r2SCAN on HSE06 geometries predicts that a La_Hf-Nb_Hf pair in m-HfO2 (charge +2, spin 1, about C1 symmetry, nucleus: O with 3 Hf at 2.13 to 2.29 Å and 1 O at 2.36 Å, with the most spin) has a quadrupole coupling eQVzz/h of ¹⁷O of -11.7 MHz and a net spin on the atom (in its Voronoi cell) of 0.679 electrons.